a-SiO2 with 4.1 OH/nm², etch step (*O)3Si(OH) + HF(g) → (*O)3SiF + H2O(g) (HF replacing OH, with a neighbouring group of the surface as the proton's relay), Si site with initial Si–O bond lengths of 1.59, 1.61, 1.64 and 1.65 Å, cell area 1.45 nm² / r2SCAN+rVV10 (remark: not checked against measurements; one patch of a glass that a learned potential made; one site of one small amorphous model; the surface is metastable, as it has a lower form) / pre-reaction adsorption energy, negative for a bound state -0.78 eV / overall reaction energy, separated reactants to separated products -0.34 eV / reaction energy from the separated reactants to the adsorbed products, before desorption -0.41 eV / ΔE_des of the gaseous product 0.07 eV
zinc-blende GeSi in F-43m, H-B pair (H_i–B_Ge), an ordered alloy, charge -1, spin 1/2, about C3v symmetry, nucleus: Si with 1 B at 2.05 Å and 3 Ge at 2.40 to 2.44 Å, 4.05 Å from the atom with the most spin, mean of 3 alike / r2SCAN on HSE06 geometries (remark: this charge is never the stable one; probably depends on the cell's size; the isotropic part lacks core polarization) / A_iso(²⁹Si) 9.08 MHz / axial spin-dipolar term b of the ²⁹Si A-tensor (A∥ = a_iso + 2b) -0.62 MHz